Ti$_{2}$ZrNi$_{4}$Sb$_{4}$ [I$\bar{4}$2m]
functional: PET-OMat-S (machine-learned potential)
lowest optical phonon at the zone centre (negative if imaginary): 96.86 cm⁻¹

YScSi$_{2}$ [Amm2]
functional: r²SCAN
lowest optical phonon at the zone centre (negative if imaginary): 173.6 cm⁻¹

Cd$_{2}$ZnSSe$_{2}$ [Imm2]
functional: Stillinger-Weber (force field)
lowest optical phonon at the zone centre (negative if imaginary): 90.89 cm⁻¹

ZnO, -2% (10$\bar{1}$0) biaxial strain
functional: Tersoff (force field)
lowest optical phonon at the zone centre (negative if imaginary): 156.5 cm⁻¹

PrMnSi [P4/nmm], lattice parameters set to PrRhSi values
functional: PBEsol
lowest optical phonon at the zone centre (negative if imaginary): 63.08 cm⁻¹

Ca$_{2}$CdIBr$_{5}$ [Cm], ε_[010] = +1.2%, uniaxial
functional: HSE06+D3(BJ)
lowest optical phonon at the zone centre (negative if imaginary): 30.54 cm⁻¹

Bi2STeI2 [P3m1]
functional: rVV10
lowest optical phonon at the zone centre (negative if imaginary): 18.67 cm⁻¹

YLi2RbCl6 [R-3], at 4 GPa
functional: PBEsol
lowest optical phonon at the zone centre (negative if imaginary): 54.02 cm⁻¹
mean electronic relative permittivity: 2.871
long-wavelength refractive index (mean over directions): 1.694
birefringence (extraordinary less ordinary index): -0.095

BSi2As [I-42d], +0.75% biaxial strain in the (001) plane
functional: SOGGA
lowest optical phonon at the zone centre (negative if imaginary): 139.4 cm⁻¹

Cs2Na2SIBr [I4mm]
functional: r²SCAN
lowest optical phonon at the zone centre (negative if imaginary): 15.40 cm⁻¹
mean electronic relative permittivity: 2.854
long-wavelength refractive index (mean over directions): 1.689
birefringence (extraordinary less ordinary index): 0.043

Ti$_{3}$Mo$_{2}$ [R$\bar{3}$m], +1% (0001) biaxial strain
functional: HISS
lowest optical phonon at the zone centre (negative if imaginary): 123.7 cm⁻¹

CsNa$_{2}$ScCl$_{6}$ [R3]
functional: r²SCAN
lowest optical phonon at the zone centre (negative if imaginary): 30.65 cm⁻¹
mean electronic relative permittivity: 2.646
long-wavelength refractive index (mean over directions): 1.627
birefringence (extraordinary less ordinary index): -0.007

RhPt5 [Cmmm], +1.5% biaxial strain in the (010) plane
functional: MACE-MPA-0 (machine-learned potential)
lowest optical phonon at the zone centre (negative if imaginary): 98.67 cm⁻¹

MgYZn$_{2}$Al [I$\bar{4}$m2], lattice parameters set to MgYZn$_{2}$In values
functional: PET-OMat-S (machine-learned potential)
lowest optical phonon at the zone centre (negative if imaginary): 78.58 cm⁻¹

Fe$_{5}$Pt [Cmmm]
functional: r²SCAN
lowest optical phonon at the zone centre (negative if imaginary): 133.4 cm⁻¹

HfAuCu4 [F-43m], at 4 GPa
functional: PET-OMat-S (machine-learned potential)
lowest optical phonon at the zone centre (negative if imaginary): 106.1 cm⁻¹